DFT results

- clean α-Al2O3(0001) surface, N atom (bonded to H, C and Si, and to Al of the surface; one of 2 alike) of intact adsorbed SiH2(NHtBu)2, surface concentration Γ = 0.73 nm⁻²: r2SCAN ΔSCF on r2SCAN+rVV10 geometries (remark: its lab check passed, but had no case like this; partly dissociated, with a bond stretched by over 18%; a bond of the surface opens) N 1s XPS peak position on a binding-energy scale zeroed at the adsorbate-free surface's vacuum level and calibrated with one measured line 403.43 eV
- amorphous Si3N4 slab terminated by NH2 (4.3 nm⁻²) and NH (4.3 nm⁻²), surface N atom (bonded to 2 H and Si, and to Hf of the adsorbate; 0.1 Å above the adsorbate-free surface's top heavy atom) beside intact adsorbed HfCl4, surface concentration Γ = 0.86 nm⁻²: HSE06 ΔSCF on r2SCAN+rVV10 geometries (remark: its lab check passed, but had no case like this; one small patch, and a learned potential made the glass; the surface is metastable, as it has a lower form) N 1s XPS peak position on a binding-energy scale zeroed at the adsorbate-free surface's vacuum level and calibrated with one measured line 403.45 eV, XPS chemical shift of N 1s from the substrate component 2.37 eV
- Ru(0001), with a quarter layer of O in hcp hollows (2×2), N atom (bonded to 2 H and C, and to Ru of the surface; donating 2 H bonds to O) of intact adsorbed tBuNH2, coverage 0.99 per nm²: PBEsol ΔSCF on r2SCAN+rVV10 geometries (remark: its lab check passed, but had no case like this) N 1s core-level binding energy (CLBE, Fermi-level reference, aligned to one measured peak) 399.25 eV
- α-cristobalite SiO2(101) with 4.9 single silanols per nm², N atom (in a molecule with no bond to the surface; bonded to N and C; accepting an H bond from O) of intact adsorbed benzotriazole, coverage 0.61 per nm²: HSE06 ΔSCF on r2SCAN+rVV10 geometries (remark: its lab check passed, but had no case like this) N 1s XPS peak position on a binding-energy scale zeroed at the adsorbate-free surface's vacuum level and calibrated with one measured line 405.59 eV
- uncovered (110) face of tungsten, N atom (bonded to 2 C and Si, and to W of the surface; one of 2 alike) of intact adsorbed SiMe2(NMe2)2, surface concentration Γ = 0.88 nm⁻²: RPBE ΔSCF on r2SCAN+rVV10 geometries (remark: its lab check passed, but had no case like this; at best metastable, as a reacted form is lower) N 1s core-level binding energy (CLBE, Fermi-level reference, aligned to one measured peak) 399.87 eV
- gaseous pentakis(dimethylamido)niobium (Nb(NMe2)5), N atom (bonded to 2 C and Nb; N-C 1.45 Å, N-Nb 1.99 Å), single molecule in vacuum: r2SCAN ΔSCF on r2SCAN+rVV10 geometries (remark: its lab check passed, but lacked some of these elements) N 1s BE (vs. E_vac, one-point calibration to experiment) 403.12 eV, shift in N 1s core ionisation energy relative to nitrogen attached to 3 H in NH3 gas -2.40 eV, N 1s XPS shift due to initial-state effects, relative to N with 3 bonded H neighbors in NH3 vapor 0.17 eV, N 1s BE shift due to final-state effects, referenced to N with 3 bonded H neighbors in NH3 vapor -2.57 eV
- AlN(0001), with three F for every four top Al atoms, surface N atom (bonded to 4 Al; 2.2 Å below the surface's top heavy atom; one of 7 alike): HSE06 ΔSCF on r2SCAN+rVV10 geometries (remark: its lab check passed, but had no case like this; the slab has an unscreened polarization field) N 1s BE (vs. E_vac, one-point calibration to experiment) 403.55 eV
- Mo(110)-(2×1) with 0.5 ML of O in threefold hollow sites, N atom (bonded to H, N and C) of intact adsorbed benzotriazole, surface concentration Γ = 0.89 nm⁻²: r2SCAN ΔSCF on r2SCAN+rVV10 geometries (remark: its lab check passed, but had no case like this) N 1s core-level binding energy (CLBE, Fermi-level reference, aligned to one measured peak) 400.49 eV
- uncovered (111) face of iridium, N atom (in C4H13NSi2; bonded to H and 2 Si, and to Ir of the surface) of reacted SiMe3(NHSiMe3) (split into C4H13NSi2 (on Ir) and 2 × CH3 (on Ir)), surface concentration Γ = 0.98 nm⁻²: r2SCAN ΔSCF on r2SCAN+rVV10 geometries (remark: its lab check passed, but had no case like this; other products may be lower) N 1s core-level binding energy (CLBE, Fermi-level reference, aligned to one measured peak) 398.01 eV
- TiN(111) with a complete NH monolayer at the would-be N positions, surface N atom (bonded to H and 3 Ti, and to Hf of the adsorbate; 0.1 Å above the adsorbate-free surface's top heavy atom; one of 2 alike) beside the adsorbed product of the step N-H* + HfCl4 → N-HfCl3* + HCl, surface concentration Γ = 1.08 nm⁻²: PBEsol ΔSCF on r2SCAN+rVV10 geometries (remark: its lab check passed, but had no case like this; an idealized termination; the product may have lower forms) N 1s core-level binding energy (CLBE, Fermi-level reference, aligned to one measured peak) 397.16 eV, XPS chemical shift of N 1s from the substrate component -0.27 eV
- amorphous HfO2 sandwiched between TiN(001) electrodes with 5.2 additional O atoms/nm², N atom (bonded to 1 C at 1.32 Å, 2 Ti at 2.05 to 2.10 Å and 1 Hf at 2.28 Å; bonded to the added C; 1.2 Å outside the electrode's outer plane) at interstitial C (in the electrode's outer plane) in a stack: PBEsol ΔSCF on r2SCAN geometries (remark: atoms' shifts narrowly missed their lab check; one small model of the interface; the stack has a lower, rebuilt form; includes a wider rearrangement of the stack; atoms move off their sites) N 1s core-electron binding energy (CEBE) from the Fermi level, with one-line calibration to experiment 397.19 eV, N 1s binding energy shift with respect to the average peak position within the electrode without the defect -0.30 eV, ΔE_init(N 1s) relative to the mean binding energy inside the electrode of the defect-free cell -0.45 eV, screening contribution to the N 1s binding-energy shift, referenced to the average inside the electrode of the defect-free stack 0.15 eV
- silicon (100) surface (2×1) whose dimers each carry one hydrogen atom and one OH group, with all the groups on the same side of the row, N atom (in C12H33HfN4; bonded to 2 C and Hf; accepting an H bond from O; one of 3 alike) of reacted Hf(NEtMe)4 (turned into C12H33HfN4 (with H from the slab, on O)), surface concentration Γ = 0.42 nm⁻²: HSE06 ΔSCF on r2SCAN+rVV10 geometries (remark: its lab check passed, but had no case like this; other products may be lower) N 1s XPS peak position on a binding-energy scale zeroed at the adsorbate-free surface's vacuum level and calibrated with one measured line 402.08 eV